Calculated properties

compound & case & theory & remark & bond dissociation energy at 0 K [eV] \\
\hline
the gas-phase dissociation IrOCl2 → IrCl2 + O & - & PBE0-D3(BJ)//ωB97X-D3(BJ) & not checked against measurements & 4.23 \\
the gas-phase dissociation Rh(CO)(NO) → Rh(CO) + NO & - & B2GP-PLYP-D3(BJ)//ωB97X-D3(BJ) & not checked against measurements & 2.79 \\
the gas-phase dissociation Ga(MeCp) → Ga + MeCp & - & ωB97M-V//ωB97X-D3(BJ) & not checked against measurements & 3.49 \\
unimolecular gas-phase decomposition of Mn(OH)(CO)$_{3}$ to Mn(OH)(CO)$_{2}$ + CO & - & ωB97M-V//ωB97X-D3(BJ) & not checked against measurements; a ground state's spin is unsure & 0.93 \\
gas-phase dissociation EtPO3H2 → CH3CH2PO2OH + H & parent molecule: ethylphosphonic acid & ωB97M-V//ωB97X-D3(BJ) & not checked against measurements & 4.85 \\
gas-phase dissociation SiH3(CH2tBu) → SiH3 + CH2tBu & - & r²SCAN-D4//ωB97X-D3(BJ) & not checked against measurements & 3.28 \\
the gas-phase dissociation Rh(OH)3 → Rh(OH)2 + OH & - & ωB97M-V//ωB97X-D3(BJ) & not checked against measurements; unsure, as CCSD(T) disagrees & 2.53 \\
O atom loss from gaseous OsOF to form OsF & - & CCSD(T)//ωB97X-D3(BJ) & not checked against measurements; some of this molecule's thresholds have a large triples correction; includes a large, rough spin-orbit shift & 6.06 \\
gas-phase dissociation SbEt3 → SbEt2 + C2H5 & - & CCSD(T)//ωB97X-D3(BJ) & not checked against measurements & 2.38 \\
gas-phase dissociation Rh(MeCp)(CO) → Rh(MeCp) + CO & - & B2GP-PLYP-D3(BJ)//ωB97X-D3(BJ) & not checked against measurements; a ground state's spin is unsure & 2.42 \\
unimolecular gas-phase decomposition of WCl$_{2}$(NH$_{2}$) to WCl$_{2}$ + NH$_{2}$ & - & r²SCAN-D4//ωB97X-D3(BJ) & not checked against measurements; a ground state's spin is unsure & 4.20 \\
F atom loss from gaseous NbF$_{4}$Cl to form NbF$_{3}$Cl & - & ωB97M-V//ωB97X-D3(BJ) & not checked against measurements & 5.03 \\